Computed values

Calculations on orthorhombic InBPAs in P222₁, orthorhombic with LDA yield an average volume per atom of 18 A^3/atom. With GGA-PBEsol, we obtain for trigonal Hg₂STe in P3m1, trigonal (lattice fixed to that of Cd₂STe) (remark: doubtful) a VRH shear modulus G of 8.18 GPa, a VRH Young's modulus of 23.33 GPa, an elastic tensor component C11 of 66.84 GPa, an elastic tensor component C12 of 48.11 GPa, an elastic tensor component C13 of 39.88 GPa and an elastic tensor component C33 of 87.48 GPa. Calculations on hexagonal Ba₃AsBi in P6₃/mmc, hexagonal with GGA-PBE yield a mass density of 5.222 g cm⁻³, a ⟨dNN⟩ of 3.307 Å, an a of 8.255 Å, a c-axis lattice parameter of 7.499 Å and a mean bond length between the As site and its 6 nearest neighbours of 3.102 Å. Calculations on CuO in Fm-3m with rev-vdW-DF2 yield an a of 4.215 Å, a mass density of 7.054 g cm⁻³, a ⟨dNN⟩ of 2.108 Å and a min. NN distance for Cu of 2.108 Å. Experiment gives CuO (C2/c) a density of 6.5 g/cm³ (298 K). Calculations on BAl3N4 in Cm with r²SCAN yield an electron effective mass of 0.44 m_0. Calculations on monoclinic cadmium zinc selenide (CdZn₂Se₃) in Cm, monoclinic (chemically ordered, Imm2) with GGA-PBE yield an a of 7.221 Å, a cell length b of 12.48 Å, a c-axis lattice parameter of 4.147 Å, a mass density of 5.209 g cm⁻³ and a ⟨dNN⟩ of 2.514 Å. Calculations on a 2D form of molybdenum oxide (MoO₃) (in-plane uniaxial ε = -0.5%, ⊥ shortest lattice translation) with GGA-PBE yield a calculated band gap of 1.8 eV. Calculations on tetragonal manganese silver aluminum carbide (Mn₆AgAlC₂) in P4/mmm, tetragonal with GGA-PBE yield a DOS near EF (about ±0.2 eV) of 0.651 states/eV per atom, a spin polarization around the Fermi energy of -13.62 % and a largest local spin magnetic moment μ_spin of 3.015 μB. With GGA-PBE, we obtain for tetragonal Sn₃C₂Ge in I4̄m2, tetragonal (remark: doubtful) a DOS near EF (about ±0.2 eV) of 0.123 states/eV per atom. Calculations on orthorhombic tungsten molybdenum silicide (W₂MoSi₆) in C222, orthorhombic (+1.5% strain applied along the [100] axis) with GGA-PBEsol yield an average volume per atom of 13 A^3/atom. With RPBE, we obtain for orthorhombic tantalum niobium carbide (Ta₅NbC₆) in Cmmm, orthorhombic a DOS near EF (about ±0.4 eV) of 0.310 states/eV per atom. With rigid-ion Morse (force field), we obtain for Sr2ZrTiO6 in P4/mmm (at 2 GPa) an average volume per atom of 13 A^3/atom.